{"formula": "clean Cu(111) surface", "case": "O atom (bonded to C and P; one of 3 alike) of intact adsorbed PO(OMe)3, at a coverage of 1.14/nm²", "xc": "r2SCAN ΔSCF on r2SCAN+rVV10 geometries", "remark": "its lab check passed, but had no case like this; the hole is probably overscreened in this small cell; a charge-transfer final state, so the main line may lie higher", "O 1s core-level binding energy relative to EF (calibrated against one experimental peak) [eV]": 534.33}
{"formula": "alpha-gallium nitride", "case": "Cr(Ga) center, 1×10^20 uncharged defects per cm³, each with 3 unpaired electrons", "xc": "PBEsol (partly with r2SCAN force constants) + T-matrix and Boltzmann transport", "remark": "the same calculation in r2SCAN missed its lab check; leaves out scattering by the defect's spin or reorientation; from a small supercell, whose images affect the defect strongly; the force constants are rough; sensitive to a small gap between the defect's levels", "mean rate of pure mass-difference scattering of phonons by defects at 1 THz [ns⁻¹]": 0.0031, "mean rate of pure mass-difference scattering of phonons by defects at 1.5 THz [ns⁻¹]": 0.016, "mean rate of pure mass-difference scattering of phonons by defects at 2 THz [ns⁻¹]": 0.053, "mean rate of pure mass-difference scattering of phonons by defects at 3 THz [ns⁻¹]": 0.31, "mean rate of pure mass-difference scattering of phonons by defects at 4 THz [ns⁻¹]": 1.5, "mean rate of pure mass-difference scattering of phonons by defects at 6 THz [ns⁻¹]": 10}
{"formula": "Si0.5Ge0.5(100) with OH on the Si atom and H on the Ge atom of every dimer, alternating sides along the row", "case": "band of the symmetric Hf-Cl stretch of Cl bonded to Hf (one mode per cell) at the reacting site after the step O-H* + HfCl4 → O-HfCl3* + HCl, 1.2 nm² per periodic cell", "xc": "rev-vdW-DF2", "remark": "one random arrangement of the alloy; the product may have lower forms", "bond length averaged over the stretching bonds [Å]": 2.339}
{"formula": "zinc blende gallium arsenide", "sg": "F-43m", "case": "nearest-neighbor V(Ga)–C(As) pair, total magnetic moment 0 μB for q = 0 and 1 μB for q = -1, metastable configuration at q = -1", "xc": "r2SCAN", "remark": "the same atoms are lower as another defect; the pair isn't bound at some charges; other motions may carry the capture; one vibration describes it poorly; such barriers missed their lab check, and real ones can be far lower", "Eb (Marcus), hole capture, q = -1 [eV]": 0.12}
{"formula": "amorphous In-Ga-Zn-O (In:Ga:Zn = 5:1:6)", "case": "O atom (neighbours Ga at 1.82 Å (which has 4 O), In at 2.07 Å (5 O), In at 2.13 Å (5 O); 3.49 Å from the defect) at an O vacancy holding one H (charge +1; as H on metal; the missing O was bonded to 2 In and 2 Zn; nearest metals Zn at 1.7 Å, In at 2.0 Å, In at 2.6 Å, Zn at 2.8 Å and Zn at 3.0 Å)", "xc": "HSE06 ΔSCF on r2SCAN geometries", "remark": "not checked against measurements; a learned potential made the glass; without the cell's charged background, about 0.2 eV higher per unit of positive charge", "core-electron binding energy shift ΔCEBE of O 1s from the O mean in the defect-free film [eV]": 0.34}
{"formula": "layered hexagonal AlN co-doped with 12.5 cat% Sr and 12.5 cat% Ti, held flat", "case": "fully relaxed, single Al36Sr6Ti6N48 SQS", "xc": "r2SCAN+rVV10", "unit-cell volume per cation site [Å³]": 22.17, "c/a": 1.215}
{"formula": "4H-SiC", "sg": "P63mc", "case": "W on Si's site, 4H polytype, quasi-cubic (k) Si site, charge +1, 1 unpaired electron, no free-carrier scattering, 1e20 defects/cm³", "xc": "PBEsol (partly with r2SCAN force constants) + T-matrix and Boltzmann transport", "remark": "the same calculation in r2SCAN missed its lab check on dopants that give free carriers; the defect's scattering is probably a little low; leaves out scattering by the defect's spin or reorientation; rough, as its electronic state depends on the k-points; the force constants are rough; sensitive to a small gap between the defect's levels", "average inverse phonon lifetime due to defects at 2 THz [ns⁻¹]": 340, "average inverse phonon lifetime due to defects at 3 THz [ns⁻¹]": 150, "average inverse phonon lifetime due to defects at 4 THz [ns⁻¹]": 390, "average inverse phonon lifetime due to defects at 6 THz [ns⁻¹]": 170, "average inverse phonon lifetime due to defects at 8 THz [ns⁻¹]": 100, "average inverse phonon lifetime due to defects at 12 THz [ns⁻¹]": 98}
{"formula": "amorphous HfO2/amorphous InGaZnO4 heterostructure", "case": "O atom (bonded to 1 H at 0.96 Å, 1 In at 2.23 Å and 2 Hf at 2.42 to 2.43 Å; bonded to the added H; 0.6 Å into the amorphous InGaZnO4 from the interface) at interstitial H (charge +1; 1.0 Å into the amorphous InGaZnO4 from the interface) in a stack", "xc": "r2SCAN ΔSCF on HSE06 geometries", "remark": "atoms' shifts narrowly missed their lab check; one small model of the interface", "defect-induced shift in the O 1s binding energy of the same atom [eV]": 2.43}
{"formula": "a-SiO2/a-InGaZnO4 stack (model 2)", "case": "Si atom (bonded to 3 O at 1.59 Å and 1 Cl at 2.12 Å; bonded to the added Cl; 1.8 Å into the amorphous SiO2 from the interface) at an O vacancy with added Cl (charge +1; 0.4 Å into the amorphous SiO2 from the interface) in a stack", "xc": "r2SCAN ΔSCF on HSE06 geometries", "remark": "atoms' shifts narrowly missed their lab check; one small model of the interface; includes a wider rearrangement of the stack; the frozen core made Si's shifts 12% too large in test molecules", "Si 2p core-electron binding energy shift (ΔCEBE), zeroed at the interior average of the amorphous SiO2 film without the defect [eV]": 0.95}
{"formula": "C substituting for O, with F added, near the a-Al2O3/a-InGaZnO4 interface", "case": "1.2 Å into the a-InGaZnO4 from interface 1", "xc": "TASK", "remark": "one site in one model; the glass itself may hold the carrier; a nearby site is lower; a lower state of another sort isn't counted; includes a wider rearrangement of the stack; an unsure charge correction; its depth differs with its charge; the same calculation in HSE06 missed its lab check", "defect level (+5/+3) above EV of a-InGaZnO4 [eV]": 2.03}
{"formula": "O interstitial near the Si(001) interface with Si4O5N2", "case": "1.4 Å into the Si from interface 1, bonded to 2 Si at charge 0", "xc": "r2SCAN", "remark": "one site in one model; shallow levels aren't counted; the defect moves or rebonds away from this site", "thermodynamically stable charge state across the entire band gap of Si [e]": 0.00}
{"formula": "diamond (carbon)", "case": "Pd(C) center, charge -1, spin 3/2, about Td symmetry, nucleus: C with 4 C at 1.54 Å, 4.62 Å from the atom with the most spin, mean of 4 alike", "xc": "r2SCAN on HSE06 geometries", "Voronoi spin population of the atom [electrons]": 0.002}
{"formula": "scission of the Si-N bond of SiF3-NHSiF3 (a Si3N4 model cluster) by HF2⁻ in aqueous solution", "case": "extra explicit waters: 3, etchant: 1 M, mechanism: associative", "xc": "PBE0-D3(BJ)/SMD//B3LYP-D4", "remark": "this method missed its lab check; in ωB97M-V/SMD it lies below a neighboring minimum, so is no barrier from that side", "relative Gibbs energy of TS2 (2 H transfers, 25 °C, separated reactants = 0) [kJ/mol]": -24.1}
{"formula": "shorted MIM capacitor with a wurtzite Al0.67Sc0.33N(0001) dielectric and Pt(111) electrodes", "case": "8 cation planes, ordered alloy, rarer cation in zigzag chains, fcc Pt strained to fit, abrupt single-domain slab, top electrode terminated by an Mo plane in place of its first Pt plane, P pointing away from the top interface", "xc": "TASK on r2SCAN+rVV10 geometries", "remark": "not checked against measurements; an electrode reconstructed", "out-of-plane electric field Ez inside the film (negative if antiparallel to P) [MV/cm]": 9.5}
{"formula": "(0001)-oriented wurtzite-type ZnO between Ti(0001) electrodes at zero bias", "case": "8 cation planes thick, hcp Ti strained to fit the film, single domain, planes counted from the interface that the polarization points away from", "xc": "r2SCAN+rVV10", "remark": "not checked against measurements; an electrode reconstructed; an interface reacted", "plane-resolved DOS at E = EF in cation plane no. 1 [per eV per cation]": 0.17, "plane-resolved DOS at E = EF in cation plane no. 2 [per eV per cation]": 0.014, "plane-resolved DOS at E = EF in cation plane no. 3 [per eV per cation]": 0.0053, "plane-resolved DOS at E = EF in cation plane no. 4 [per eV per cation]": 0.0038, "plane-resolved DOS at E = EF in cation plane no. 5 [per eV per cation]": 0.0036, "plane-resolved DOS at E = EF in cation plane no. 6 [per eV per cation]": 0.011}
{"formula": "Mo at the Rh(111)/TaN(0001) coincidence interface with Ta-terminated WC-type TaN", "case": "A = 1.00 nm² per solute, coincidence lattice of 16:13 surface meshes, azimuthal rotation 13.9°, TaN strained by 1.5% and 1.5%", "xc": "r2SCAN", "remark": "not checked against measurements; an idealized interface, with no sites tried inside the TaN; the host has moments that may be an artifact; the conductor would break within itself first", "free-surface segregation energy, solute on the TaN fracture surface, referenced to a substitutional site in bulk rhodium (negative if bound) [eV]": 1.76}
{"formula": "α-cristobalite SiO2(101) with 4.9 single silanols per nm²", "case": "band of the torsion of OH bonded to Si (one mode per cell) at the reacting site after the step O-H* + Hf(MeCp)2Me(OMe) → O-Hf(MeCp)Me(OMe)* + MeCpH, 1.6 nm² cell", "xc": "PBEsol", "remark": "not checked against measurements; the product may have lower forms", "IR intensity per cell with the field normal to the surface [km/mol]": 8.0}
{"formula": "AlAs8Ga7", "sg": "F-43m", "case": "K(Ga) center, site 24g of an ordered alloy, 4 As neighbours, ⟨d⟩ = 2.46 Å", "xc": "HSE06", "K–As nearest-neighbour bond length for charge 0 [Å]": 2.83, "K displacement from the ideal lattice site, charge state 0 [Å]": 1.10, "K–As nearest-neighbour bond length for charge -1 [Å]": 2.84, "K displacement from the ideal lattice site, charge state -1 [Å]": 1.02, "K–As nearest-neighbour bond length for charge -2 [Å]": 2.85, "K displacement from the ideal lattice site, charge state -2 [Å]": 0.89}
{"formula": "(1-102)-oriented α-Al2O3 with a hydroxylated surface (4.1 terminal and 4.1 bridging OH sites/nm²)", "case": "band of the bend of OH bonded to three Al (the 2nd highest in wavenumber of 4 such; one mode per cell) at the reacting site after the step O-H* + HfCl4 → O-HfCl3* + HCl, 1.2 nm² per periodic cell", "xc": "PBEsol", "remark": "such values missed their lab check in r2SCAN+rVV10; the product may have lower forms", "harmonic vibrational wavenumber ν̃ [cm^-1]": 1182}
{"formula": "elementary step Si2H6_ad → 2 SiH3_ad on Mo(321) with a Si precoverage of 5.4 × 10¹⁴ atoms/cm²", "case": "slab cell with a surface area of 1.11 nm²", "xc": "rev-vdW-DF2", "remark": "this method missed its lab check on clean surfaces' barriers; an adsorbate has partly split; it may split as it lands; the barrier may be far too high, as the top wasn't joined to the reactant; no saddle, as the path falls straight to the products; further bonds break past the saddle", "E_max(proposed path) − E(adsorbed reactant) [eV]": 0.87}
{"formula": "hydrogen interstitial (H_i) in amorphous Sn-Zn oxide with Sn:Zn = 1:1", "xc": "HISS", "remark": "a learned potential made the glass; not checked against measurements", "standard deviation σ over samples of the transition energy level ε(+1/-1), based on the energetically preferred site of each charge state, with q = -1 limited to hydride geometries [eV]": 0.12}
{"formula": "clean Co(0001) surface", "case": "surface Co atom (bonded to 9 Co, and to O of the adsorbate; 0.1 Å above the adsorbate-free surface's top heavy atom; one of 4 alike) beside the adsorbed product of the step O2 → O* + O* (O2 dissociates at its O-O bond), at a coverage of 1.19/nm²", "xc": "r2SCAN on r2SCAN+rVV10 geometries", "remark": "the product may have lower forms", "ground-state partial charge on Co from Bader analysis [e]": 0.28, "Bader charge on Co in the core-hole state, including the charge of the hole [e]": 0.12, "Co local magnetic moment (spin part, ground state) [μ_B]": 1.91, "m_spin at the Co site (core hole present) [μ_B]": 0.58}
{"formula": "fluorine-terminated rutile SnO2(110) at 9.3 F nm⁻²", "case": "reaction Sn(NH2)* + 3 F* → Sn vacancy + SnF3(NH2)(g) at a top Sn atom (originally bonded to 5 O and 1 F), 1.29 nm² slab cell", "xc": "HSE06-D3(BJ)//r2SCAN+rVV10", "remark": "not checked against measurements; a state may be metastable; sensitive to the slab's thickness", "etch product desorption energy [eV]": 5.73}
{"formula": "amorphous Ga2O3", "case": "O atom (bonded to 3 Ga; 3.16 Å from the defect) at an O vacancy holding one H (charge +1; as H on metal; the missing O was bonded to 3 Ga; nearest metals Ga at 1.9 Å, Ga at 2.2 Å, Ga at 2.2 Å, Ga at 3.2 Å and Ga at 3.4 Å)", "xc": "r2SCAN", "remark": "such values missed their lab check; a learned potential made the glass", "¹⁷O quadrupolar coupling constant C_Q [MHz]": 5.77, "electric field gradient asymmetry parameter": 0.30}